DFT results

the Sn-doped (10-13)[1-210] symmetric tilt GB in hcp Ru (area per solute atom of 0.67 nm²) was studied in r²SCAN (remark: not checked against measurements; the host has moments that may be an artifact), where its free-surface segregation energy from a substitutional site in bulk Ru (negative if bound) (solute at its most stable site on either fracture surface) equals -2.91 eV.